{"formula": "IrTi", "sg": "Cmcm", "xc": "vdW-DF-C09", "electronic density of states near the Fermi level (within about 0.2 eV) [states/eV per atom]": 0.864}
{"formula": "C49 Ge2Hf", "xc": "PBEsol", "electronic density of states near the Fermi level (within about 0.2 eV) [states/eV per atom]": 0.266}
{"formula": "N2TaY", "sg": "P63/mmc", "xc": "PBEsol", "electronic density of states near the Fermi level (within about 0.2 eV) [states/eV per atom]": 0.037, "Hill-averaged shear modulus GH [GPa]": 175.4, "polycrystalline Young's modulus (Hill) [GPa]": 430.9, "C11 [GPa]": 481.2, "C12 [GPa]": 147.2, "C13 [GPa]": 150.6}
{"formula": "AgCaPd2Zn2", "sg": "P-3m1", "xc": "LDA", "electronic density of states near the Fermi level (within about 0.2 eV) [states/eV per atom]": 0.395}
{"formula": "L12 HfPt3", "sg": "Pm-3m", "xc": "SCAN", "electronic density of states near the Fermi level (within about 0.2 eV) [states/eV per atom]": 0.051}
{"formula": "α-PtTi", "xc": "BEEF-vdW", "electronic density of states near the Fermi level (within about 0.2 eV) [states/eV per atom]": 1.095, "avg. Fermi velocity vF [10⁵ m/s]": 3.196}
{"formula": "MoRhTa6", "sg": "Cmmm", "xc": "optPBE-vdW", "electronic density of states near the Fermi level (within about 0.2 eV) [states/eV per atom]": 0.716}
{"formula": "PtSeTe", "sg": "P-3m1", "case": "uniaxial [1-100] strain of -2.25%", "xc": "vdW-DF-cx", "electronic density of states near the Fermi level (within about 0.2 eV) [states/eV per atom]": 0.412}
{"formula": "TiMo4", "sg": "R-3m", "xc": "HSE06", "electronic density of states near the Fermi level (within about 0.2 eV) [states/eV per atom]": 0.385}
{"formula": "Ga2OsTi", "sg": "F-43m", "xc": "r2SCAN", "electronic density of states near the Fermi level (within about 0.2 eV) [states/eV per atom]": 0.131}
{"formula": "Al", "sg": "P-62m", "xc": "mBEEF", "remark": "doubtful: the k-mesh, or the interpolation on it, may be too coarse", "electronic density of states near the Fermi level (within about 0.2 eV) [states/eV per atom]": 0.397}
{"formula": "ordered Hf0.5Ti0.5SeTe", "sg": "Pm", "case": "+1.5% biaxial strain parallel to (100), zero out-of-plane strain", "xc": "r2SCAN+D3(BJ)", "electronic density of states near the Fermi level (within about 0.2 eV) [states/eV per atom]": 0.281, "E_strain [meV/atom]": 4.280, "average of the two in-plane principal stresses (tension taken as positive) [GPa]": 1.726}
{"formula": "Bi2CeCu3", "sg": "P-3m1", "xc": "r2SCAN", "electronic density of states near the Fermi level (within about 0.2 eV) [states/eV per atom]": 0.833, "spin polarization near EF [%]": 87.72, "maximum local spin moment [μ_B]": 1.092}
{"formula": "GeInLa2", "sg": "P4/mmm", "xc": "PBEsol", "electronic density of states near the Fermi level (within about 0.2 eV) [states/eV per atom]": 0.691, "avg. Fermi velocity vF [10⁵ m/s]": 3.629, "Hill-averaged shear modulus GH [GPa]": 30.44, "polycrystalline Young's modulus (Hill) [GPa]": 78.36, "C11 [GPa]": 99.99, "C12 [GPa]": 50.41}
{"formula": "MgZn2Zr", "sg": "Fm-3m", "xc": "HSE06", "electronic density of states near the Fermi level (within about 0.2 eV) [states/eV per atom]": 0.275, "avg. Fermi velocity vF [10⁵ m/s]": 6.308}
{"formula": "RuV4W", "sg": "Cmmm", "case": "-3% isotropic strain within the (001) plane", "xc": "HSEsol", "electronic density of states near the Fermi level (within about 0.2 eV) [states/eV per atom]": 0.375, "E_strain [meV/atom]": 34.94, "average of the two in-plane principal stresses (tension taken as positive) [GPa]": -14.83}
{"formula": "Au2Pd2SbSn", "sg": "R3m", "xc": "PBEsol", "electronic density of states near the Fermi level (within about 0.2 eV) [states/eV per atom]": 0.399, "directionally averaged bare plasma frequency [eV]": 4.823, "Drude ħω_p (ab-plane component) [eV]": 5.256, "Drude ħω_p (c-axis component) [eV]": 3.811, "⟨ρλ⟩ (orientational average) [10⁻¹⁶ Ω m²]": 15.76, "ρλ perpendicular to the c-axis [10⁻¹⁶ Ω m²]": 13.73}
{"formula": "LaRuSi3", "sg": "I4mm", "xc": "LAK", "electronic density of states near the Fermi level (within about 0.2 eV) [states/eV per atom]": 0.370}
{"formula": "SnGe2C", "sg": "R3m", "case": "at 6 GPa", "xc": "r2SCAN", "electronic density of states near the Fermi level (within about 0.2 eV) [states/eV per atom]": 0.035}
{"formula": "Ti3WAu2", "sg": "P4/mmm", "xc": "LDA", "electronic density of states near the Fermi level (within about 0.2 eV) [states/eV per atom]": 1.135}
{"formula": "AgIn", "sg": "I41/amd", "xc": "r2SCAN", "electronic density of states near the Fermi level (within about 0.2 eV) [states/eV per atom]": 0.326, "avg. Fermi velocity vF [10⁵ m/s]": 11.69, "directionally averaged bare plasma frequency [eV]": 8.532, "Drude ħω_p (ab-plane component) [eV]": 8.546, "Drude ħω_p (c-axis component) [eV]": 8.505, "⟨ρλ⟩ (orientational average) [10⁻¹⁶ Ω m²]": 8.961}
{"formula": "Hf4PtPd", "sg": "P4/mmm", "case": "-1.2% uniaxial strain along [001]", "xc": "HSE06", "electronic density of states near the Fermi level (within about 0.2 eV) [states/eV per atom]": 0.443, "E_strain [meV/atom]": 0.727, "σ (uniaxial, tension positive) [GPa]": -0.955}
{"formula": "Al3Pt", "sg": "P63/mmc", "xc": "MS-B86bl", "electronic density of states near the Fermi level (within about 0.2 eV) [states/eV per atom]": 0.439}
{"formula": "Mo4N4Zr", "sg": "I4/m", "xc": "WC", "electronic density of states near the Fermi level (within about 0.2 eV) [states/eV per atom]": 0.474}
{"formula": "FTi", "sg": "R-3m", "case": "-2% isotropic strain within the (0001) plane", "xc": "HSE06+D3(BJ)", "electronic density of states near the Fermi level (within about 0.2 eV) [states/eV per atom]": 0.238, "avg. Fermi velocity vF [10⁵ m/s]": 1.705, "E_strain [meV/atom]": 10.27, "average of the two in-plane principal stresses (tension taken as positive) [GPa]": -6.803}
{"formula": "InSbSc2", "sg": "R-3m", "xc": "r2SCAN+rVV10", "electronic density of states near the Fermi level (within about 0.2 eV) [states/eV per atom]": 0.417, "avg. Fermi velocity vF [10⁵ m/s]": 5.606}
{"formula": "AlAs3Sb2", "sg": "P-3m1", "xc": "WC", "electronic density of states near the Fermi level (within about 0.2 eV) [states/eV per atom]": 0.385}
{"formula": "ordered Sn0.6Ge0.4", "sg": "Imm2", "case": "P = 1 GPa", "xc": "HSE06", "electronic density of states near the Fermi level (within about 0.2 eV) [states/eV per atom]": 0.029}
{"formula": "NaCl-type AsIn", "case": "-1% isotropic strain within the (001) plane", "xc": "AM05", "electronic density of states near the Fermi level (within about 0.2 eV) [states/eV per atom]": 0.565, "avg. Fermi velocity vF [10⁵ m/s]": 8.386}
{"formula": "O2SrV", "sg": "R-3m", "xc": "PBEsol+SOC", "remark": "not the ground state", "electronic density of states near the Fermi level (within about 0.2 eV) [states/eV per atom]": 0.818, "maximum local spin moment [μ_B]": 2.394, "highest atom-resolved orbital moment mL in absolute value [μ_B]": 0.050}
{"formula": "AlIrNbTi", "sg": "F-43m", "xc": "HISS", "remark": "not the ground state", "electronic density of states near the Fermi level (within about 0.2 eV) [states/eV per atom]": 0.032, "spin polarization near EF [%]": 96.99, "Hill-averaged shear modulus GH [GPa]": 114.5, "polycrystalline Young's modulus (Hill) [GPa]": 289.9, "C11 [GPa]": 332.4, "C12 [GPa]": 142.9}
{"formula": "InPd3", "sg": "Pm-3m", "case": "+1.5% isotropic strain within the (111) plane", "xc": "r2SCAN+SOC", "electronic density of states near the Fermi level (within about 0.2 eV) [states/eV per atom]": 0.729, "avg. Fermi velocity vF [10⁵ m/s]": 3.803, "E_strain [meV/atom]": 5.498, "average of the two in-plane principal stresses (tension taken as positive) [GPa]": 3.506}